First-principles data

| Formula | Space group | Case | Theory | Remark | Result |
|---|---|---|---|---|---|
| Co3 Pt1 Si8 Ti2 W2 | #12 | - | PET-OMat-S (machine-learned potential) | - | volume 14 Å³/atom |
| ordered CdSiAs0.5P1.5 | #5 | - | r²SCAN | - | hole mass (harmonic mean over directions) 0.259 m_e; highest zone-centre vibration of the computed cell 475.0 cm⁻¹; energy of mixing from CdSiP2 and CdSiAs2 in the I-42d structure 3.275 meV/atom |
| Mg6Ir | Cmcm | Mn substituting for Mg (next to 1 Ir and 8 Mg), 1 in 36 | r²SCAN | - | density of states within about 0.4 eV of the Fermi level 0.426 states/eV per atom; spin polarisation near the Fermi level -1.14 %; net spin moment of the cell 4.037 μB; largest spin moment on one atom 4.186 μB |
| Se1 Te1 (001) surface | #19 | film 11.2 angstroms in thickness | HSE06 | doubtful: this k-mesh is coarse for a metal | ionization energy 5.0 eV |
| BaLaAuTe3 | Cmcm | neutral La vacancy, 36-atom cell, from the pure elements | r2SCAN+D3(BJ)-ATM | doubtful: it includes the strain energy of another functional's geometry | formation energy 6.9 eV |
| C1 Hf1 In1 Nb1 | #164 | - | r²SCAN | - | density of states within about 0.4 eV of the Fermi level 0.324 states/eV per atom |
| Nb1 Sc2 Zn1 (110) surface | #123 | film 8.7 angstroms in thickness | PBEsol | - | density of states within about 0.2 eV of the Fermi level 1.141 states/eV per atom |
| ordered Cd0.6Zn0.4Se0.2Te0.8 | #22 | - | AM05 | - | computed widest gap near the Fermi level 0.669 eV; computed gap between filled and empty levels 0.669 eV |
| Mo2 Se8 Ta1 Ti1 | #25 | - | r2SCAN+rVV10 | - | density of states within about 0.4 eV of the Fermi level 0.543 states/eV per atom |
| Hf1 S2 Se2 V1 | #8 | - | r2SCAN+D3(BJ) | - | net magnetic moment 0.2 μB/atom |
| Cu1 Ir2 Sc3 | #123 | - | PBEsol | - | formation energy -0.8 eV/atom |
| SrBe2P2 | I4/mmm | (101) surface, 10.5 Å film | LAK | - | ionization energy 5.1 eV |
| C2 Hf1 W2 | #166 | W_{Hf}×, 35-atom simulation cell | HSE06 | - | density of states within about 0.4 eV of the Fermi level 0.358 states/eV per atom |
| ordered Mg0.4Cd0.6S (100) surface | #119 | film 4.1 angstroms in thickness | HSE12s | - | computed smallest direct gap 3.517 eV |
| In1 Pt3 Rh1 | - | film, in (001) orientation,, thickness ≈ 8 Å, indexed as {110} in the underlying tetragonal cell, Cd substituted for the outermost In | PBEsol | - | work function 5.1 eV |
| S1 Se2 Sr3 (010) surface | #71 | film 6.1 angstroms in thickness | HSE06 | - | computed smallest direct gap 3.483 eV |